Simulation summary

Task: estimate the rev-vdW-DF2//r2SCAN+rVV10 result for the reaction O-H* + MoCl5 → O-MoCl4* + HCl at a full inhibitor layer of butanethiol (bound by BuSH + OH* → C4H9S* + H2O; 4.1 per nm²), less one molecule per cell, on amorphous MoO3 with 4.1 OH/nm² (model of the native oxide on Mo) (1.46 nm² cell) (remark: not checked against measurements; from a constrained structure, not a true saddle; one patch of a glass that a learned potential made; the products lie above the transition state).
Answer: transition-state energy referenced to the reactants at infinite separation -0.41 eV and ΔETS = ETS(with inhibitor) − ETS(without inhibitor), best site on each surface -0.19 eV

Q: What does binary-encounter-Bethe (BEB) theory on Hartree-Fock orbitals with an ωB97M-V threshold give for gaseous SiCl2Br (name: bromodichlorosilyl radical) (remark: not checked against measurements)?
A: The σ_max (total electron-impact ionization) is 12.6 Å² and the E(σ_max) for electron-impact ionization is 66 eV.

Task: estimate the DFT (r2SCAN) result for WSi2 (I4/mmm) (remark: not checked against measurements).
Answer: ballistic conductance per cross-sectional area of the bulk crystal for [1-1-1] transport at room temperature 0.152 ×10¹⁵ S/m²

Task: estimate the r2SCAN+rVV10 result for the band of the rock of CH3 bonded to N (mixed with the antisymmetric deformation of CH3 bonded to N; the highest in wavenumber of 6 such; one mode per cell) at the reacting site after the step O-H* + SiMe2(NMe2)2 → O-SiMe(NMe2)2* + CH4 on amorphous SiO2 with 4.1 OH per nm² (1.5 nm² cell) (remark: not checked against measurements; one small patch, and a learned potential made the glass; the product may have lower forms).
Answer: IR intensity per cell with the field normal to the surface 5.0 km/mol